First-principles data

- beta-silicon nitride, diffusion of interstitial P, path: the lowest for long-range travel along one line, charge -1: r2SCAN (remark: not checked against measurements) activation energy for migration under hydrostatic strain, volume change -1.5% 0.705 eV, activation energy for migration under hydrostatic strain, volume change +1.5% 0.784 eV, migration barrier E_m (ε_biaxial = -2%, (001) plane) 0.632 eV, migration barrier E_m (ε_biaxial = +2%, (001) plane) 0.827 eV, activation energy for migration in the most favorable orientation, uniaxially stressed along [100] to -1% strain 0.654 eV, activation energy for migration in the most favorable orientation, uniaxially stressed along [100] to +1% strain 0.696 eV
- theta-alumina [C2/m, No. 12], diffusion of interstitial H, path: the lowest for long-range travel along one line, charge +1: r2SCAN (remark: not checked against measurements) activation energy for migration under hydrostatic strain, volume change -1.5% 0.278 eV, activation energy for migration under hydrostatic strain, volume change +1.5% 0.346 eV, migration barrier E_m (ε_biaxial = -2%, (001) plane) 0.234 eV, migration barrier E_m (ε_biaxial = +2%, (001) plane) 0.391 eV, E_m under [100] uniaxial stress at -1% strain 0.293 eV, E_m under [100] uniaxial stress at +1% strain 0.332 eV